H-passivated Si(100)-2×1 surface made up of H–Si–Si–H dimers, band of the Si-H stretch of SiH bonded to three Si (one mode per cell) at the reacting site after the step Si-H* + SiMe3Cl → Si-SiMe3* + HCl, 1.2 nm² cell by r2SCAN+rVV10 (remark: the product may have lower forms) → ω_harm 2180 1/cm, band position with Morse anharmonic correction 2102 1/cm, harmonic wavenumber with deuterium substituted for hydrogen 1567 1/cm
Hf(MeCp)2Me(OMe) adsorbed on bare Cu2O(111), coverage 0.81 per nm², reacted: split into HfC13H17O (on O) and CH3 (on Cu), 1 Hf-C bond opened by ωB97M-V//r2SCAN+rVV10 (remark: not checked against measurements; other products may be lower) → reactive adsorption energy from the gas (negative if exothermic) -2.88 eV
the gas-phase dissociative ionization e⁻ + Sn(acac)2 → Sn(acac) + acac⁺ (rearranged) + 2 e⁻, acac: acetylacetonato by ωB97M-V//ωB97X-D3(BJ) (remark: not checked against measurements) → thermochemical reaction threshold ΔE(0 K) 11.91 eV
polar orthorhombic (Pca21) HfO2 with Al on 12.5% of the cation sites and F on 6.25% of the anion sites, stress-free, one quasi-random Hf28Al4O60F4 cell by r2SCAN+rVV10 (remark: a more distorted form of the stress-free polar phase is lower) → mean atomic charge of Al from Bader analysis 2.60 e, mean atomic charge of Hf from Bader analysis 2.73 e, mean atomic charge of O from Bader analysis -1.39 e, mean atomic charge of F from Bader analysis -0.83 e
LiGe (I41/amd), r2SCAN structure by r2SCAN + spin-orbit coupling → a-axis ρ₀λ figure of merit in the constant-mean-free-path approximation 17.3 ×10⁻¹⁶ Ω m², resistivity–mean free path product for transport along c, constant-λ approximation 21.5 ×10⁻¹⁶ Ω m², ρ×λ figure of merit (constant mean free path, from the isotropic average of the conductivity tensor) 18.5 ×10⁻¹⁶ Ω m²
*CFO → *CF + *O over Ir(111) by harmonic transition-state theory on r2SCAN+rVV10//rev-vdW-DF2 (remark: the same calculation in rev-vdW-DF2 missed its lab check on barriers) → 200 °C forward rate constant, log10(k/s⁻¹) -6.8, 300 °C forward rate constant, log10(k/s⁻¹) -3.4, 400 °C forward rate constant, log10(k/s⁻¹) -1.0, log₁₀(k_−1/s⁻¹), reverse step, per site with θ = 1 for each reacting adsorbate, T = 300 °C -3.2
Si–Br bond-breaking reaction in water between HF and the SiH(SiH3)2–Br cluster model of halogen-etched Si, 3 further explicit waters, etchant at 1 mol/L, direct path with no adduct by ωB97M-V/C-PCM//B3LYP-D4 (remark: this method missed its lab check) → Gibbs free energy of the reactant complex relative to the separated reactants at 25 °C 30.9 kJ/mol, ΔG(separated reactants → product complex) at 25 °C -10.0 kJ/mol
reaction Ru(C6H6)(tmm)* + O* → Ru(CH2C(CH)CH2)(C6H6)* + OH* on Ru(0001), tmm: trimethylenemethane by r2SCAN+rVV10//rev-vdW-DF2 (remark: the same calculation in rev-vdW-DF2 missed its lab check) → ΔE‡ from the separately adsorbed reactants 1.59 eV
Pt (Fm-3m), free-standing 0.42 nm thick (110) film, 3 atomic layers, 300 K, current along [001] by RPBE on rescaled PBEsol geometries (remark: not checked against measurements) → ballistic conductance per unit width 7.84 G₀/nm, ballistic electrical conductance divided by cross-section area 1.43 ×10¹⁵ S/m², per-area ballistic conductance ratio (G/A)/(G/A)_bulk 0.697, (σ/τ)/(σ/τ)_bulk at equal constant τ 0.575, majority-spin fraction of the ballistic conductance 46 %
IrAl (Pm-3m), slip by [001] on (110), under 3% tensile strain along the plane's normal, counting the work against that constant stress by RPBE on r2SCAN geometries (remark: not checked against measurements) → unstable stacking fault energy γ_usf with in-plane relaxation also allowed 363 mJ/m²
amorphous Ga-Zn oxide (Ga:Zn = 1:5), Zn atom (bonded to 4 O; 3.24 Å from the defect) at interstitial H (charge -1; as H on metal; nearest metals Zn at 1.6 Å, Zn at 1.7 Å, Zn at 2.2 Å, Zn at 2.8 Å and Zn at 3.2 Å) by r²SCAN (remark: such values missed their lab check; a learned potential made the glass; usually not the lowest form at this charge; includes a lasting rearrangement of the glass) → ⁶⁷Zn quadrupole coupling constant (C_Q) -10.2 MHz, EFG asymmetry parameter η 0.67
one Cr atom on free-standing monolayer 1T-HfSe2 with one Se vacancy in the upper face by RPBE on r2SCAN+rVV10 geometries (remark: the same calculation in r2SCAN+rVV10 missed its lab check) → depth of the deepest binding site below the free-atom energy (positive if bound) 1.89 eV, energy relative to an adatom on the pristine sheet at its deepest site 0.00 eV
gas-phase ligand exchange Si(CH3)3(N(CH3)2) + AlCl3 → SiCl(CH3)3 + Al(N(CH3)2)Cl2 by ωB97X-D3(BJ) → d(Si-N) for the reacting bond of reactant 1 1.74 Å, BO_Mayer(Si–N) of the reacting bond in reactant 1 1.07, Hirshfeld charge q_Si in reactant 1 0.41 e, reacting Al-Cl bond distance in reactant 2 2.07 Å, Mayer bond order in reactant 2 of the Al–Cl bond involved in the reaction 1.27, Hirshfeld charge of the aluminum atom in the second reactant 0.54 e
substrate-free HfO2 film with a thickness of 5 cation layers, cut parallel to the (111) plane of the polar Pca21 crystal, polar axis c, with 4 H2O taken up on each face per 45 Å² cell by LDA on r2SCAN+rVV10 geometries (remark: not checked against measurements) → ΔE_bulk of the parent phase relative to the m-phase (P21/c) 48.6 meV per cation
bare Mo(110), Cl atom (bonded to 3 Mo of the surface; one of 2 alike) of the adsorbed product of the step MoO2Cl* → MoO2* + Cl* (earlier: MoO2Cl2 dissociates at its bond to Cl), coverage 0.89 per nm² by r2SCAN ΔSCF on r2SCAN+rVV10 geometries (remark: not checked against measurements; the product may have lower forms) → ΔEB(Cl 2p3/2) relative to Mo-bonded Cl in MoO2Cl2 gas with the surface's pre-adsorption work function added -2.50 eV, Cl 2p3/2 XPS shift due to initial-state effects, relative to Mo-bound Cl in MoO2Cl2 vapor, after adding the work function of the surface without adsorbate 0.33 eV, final-state term of ΔBE(Cl 2p3/2) vs. Cl bonded to Mo in gas-phase MoO2Cl2, after adding the work function Φ of the adsorbate-free surface -2.83 eV
copper (#225), F_Cu by PBEsol + defect scattering theory (remark: another form has nearly the same energy) → Δρ0/c in the dilute limit 5.04 μΩ cm per at.%